First-principles data

Task: estimate the DFT-PBEsol result for Rb2KNb3O9 (P3m1).
Answer: lattice parameter along the a axis 5.712 Å, c-axis length 7.018 Å, ρ_calc 5.298 g cm⁻³, mean nearest-neighbour distance 2.071 Å and mean interatomic distance between niobium and its 3 nearest neighbouring atoms 1.893 Å

Task: estimate the DFT-r2SCAN result for Si2GeSn (I2_12_12_1, orthorhombic).
Answer: lattice parameter along the a axis 5.757 Å, cell length b 5.758 Å and c-axis length 11.62 Å

Task: estimate the DFT-r2SCAN result for Fe substituting for W in WO3 (P-421m) (1 in 8).
Answer: lattice parameter along the a axis 7.483 Å, c-axis length 3.906 Å, average bond length at the dopant site (6 nearest neighbors) 1.846 Å and relative variation of the volume per atom -1.980 %

Task: estimate the DFT-r2SCAN result for pyrite-type PtP2.
Answer: lattice parameter along the a axis 5.722 Å
Experiment gives PtP2 (Pa-3) a = 5.696 Å (pyrite type).

Q: What does DFT-r2SCAN give for a vanadium-for-Nb substitution (site 3 of 3) in Nb7BaO9 (P4/mmm, tetragonal) (1 in every 14 substituted)?
A: The lattice parameter along the a axis is 4.182 Å, the c-axis length is 12.40 Å, the average bond length at the dopant site (4 nearest neighbors) is 2.035 Å and the relative variation of the volume per atom is -1.240 %.

Task: estimate the DFT-r2SCAN result for Ge substituting for Al (site 1 of 3) in GaAl3Sb4 (Cc) (1 in 12).
Answer: lattice parameter along the a axis 8.751 Å, cell length b 17.47 Å, c-axis length 7.565 Å, average bond length at the dopant site (4 nearest neighbors) 2.736 Å and relative variation of the volume per atom 0.543 %

Task: estimate the DFT-r2SCAN result for a Ta-for-Ca substitution (Ta_Ca) in La2MgCa (P4/mmm, tetragonal) (1 in every 8 substituted).
Answer: lattice parameter along the a axis 4.074 Å, c-axis length 8.318 Å, average bond length at the dopant site (14 nearest neighbors) 3.743 Å and relative variation of the volume per atom -3.912 %

Q: What does DFT-r2SCAN give for Al6CuTi7 (P2/m, monoclinic)?
A: The lattice parameter along the a axis is 6.869 Å, the cell length b is 2.819 Å and the c-axis length is 11.58 Å.

Task: estimate the DFT-r2SCAN result for A-site-ordered perovskite Cu3Fe4LaO12 (remark: doubtful).
Answer: lattice parameter along the a axis 7.343 Å
Experimentally, Cu3Fe4LaO12 (Im-3) has a = 7.429 Å (cubic AA'3B4O12-type perovskite).

Task: estimate the DFT-PBEsol result for Hf substituting for Lu (site 2 of 2) in Lu2SiO5 (P21/c) (1 in 8).
Answer: lattice parameter along the a axis 8.978 Å, cell length b 6.626 Å, c-axis length 6.573 Å, average bond length at the dopant site (7 nearest neighbors) 2.217 Å and relative variation of the volume per atom -0.424 %

Task: estimate the DFT-r2SCAN result for CoPdZn6 (P4/mmm).
Answer: lattice parameter along the a axis 3.736 Å and c-axis length 7.532 Å

Q: What does DFT-r2SCAN give for In2ZnPt9 (P4/mmm, tetragonal)?
A: The lattice parameter along the a axis is 3.979 Å and the c-axis length is 11.91 Å.

Task: estimate the DFT-PBEsol result for a Rh-for-Pd substitution (Rh_Pd) in L12 Pd3Fe (Pm-3m, cubic) (1 in every 24 substituted).
Answer: lattice parameter along the a axis 3.823 Å, average bond length at the dopant site (12 nearest neighbors) 2.690 Å and relative variation of the volume per atom -0.235 %

Q: What does r2SCAN+D3(BJ) give for an As-for-S substitution (As_S) (next to 3 Zr) in SnZrS2Se2 (P3m1, trigonal) (1 in every 8 substituted)?
A: The lattice parameter along the a axis is 3.746 Å, the c-axis length is 11.84 Å, the average bond length at the dopant site (3 nearest neighbors) is 2.674 Å and the relative variation of the volume per atom is -1.409 %.

Q: What does DFT-r2SCAN give for a Sb-for-Co substitution (Sb_Co) in L12 Co3V (1 in every 24 substituted)?
A: The lattice parameter along the a axis is 3.511 Å, the average bond length at the dopant site (12 nearest neighbors) is 2.582 Å and the relative variation of the volume per atom is 3.041 %.

Task: estimate the DFT-r2SCAN result for a Sn-for-Sb substitution (Sn_Sb) in Bi2Pd4Sr3Sb2 (P-3m1, trigonal) (16.7% Sn doping).
Answer: lattice parameter along the a axis 4.769 Å, c-axis length 14.48 Å, average bond length at the dopant site (10 nearest neighbors) 3.202 Å and relative variation of the volume per atom 0.811 %